First-principles data

We ran r2SCAN meta-GGA on the L21 SnNi$_{2}$Ti (110) surface (thickness t = 4.3 Å) and found that its DOS near E$_{F}$ (about ±0.2 eV) is 0.894 states/eV per atom.